Calculated properties

formula	symmetry	case	functional	remark	top zone-centre optical mode [cm⁻¹]
2H-TaSe2	-	under +3.38% shear between [1-100] and [0001]	rVV10	without LO-TO splitting	250
Zr2Zn3Si	Pmm2	-	DFT (r2SCAN)	without LO-TO splitting	353